Computed values

| Crystal | Space group | Case | Functional | Remark | Result | experiment |
|---|---|---|---|---|---|---|
| CdGeNSb | #156 | at the lattice parameters of CdTiNSb | DFT-PBE | without LO-TO splitting | maximum zone-center phonon frequency (no LO-TO splitting) 636 cm-1 | - |
| cubic Si₃N₄ | - | - | DFT-PBE | - | mean high-frequency relative permittivity 5.244; n_avg (long-wavelength limit, mean over directions) 2.290; extraordinary minus ordinary refractive index 0.000 | Si3N4 (amorphous): electronic permittivity = 4.2; Si3N4 (α, P31c): refractive index = 2.1 (single crystal) |